First-principles data

When Pd diffusing by the vacancy mechanism in ZrSi2 (Cmcm) (substitutional on the Zr site, bound to V_Zr, lattice parameters c < a < b, chemical-potential bounds set by elemental phases or spontaneous vacancies, no competing compounds) is calculated with RPBE on r²SCAN geometries (remark: the same calculation in r2SCAN missed its lab check; diffusion in real samples may be far faster), the activation energy for diffusion including vacancy formation in the zirconium-rich limit is 6.43 eV and the activation energy for diffusion including vacancy formation in the silicon-rich limit is 4.77 eV.
We ran rev-vdW-DF2 on Al substituting for Si at the coincidence interface of Si-terminated CoSi2(111) with two sheets of graphene (one solute atom per 1.10 nm², matched at 3:7 surface cells, rotated by 10.9°, graphene strained by 0.1% and 0.1%) (remark: the same calculation in r2SCAN missed its lab check; an idealized interface, with no sites tried inside the graphene) and found that its ΔW_sep per solute atom (Rice-Wang), solute on the CoSi2 fracture surface, negative for embrittlement is 0.00 eV.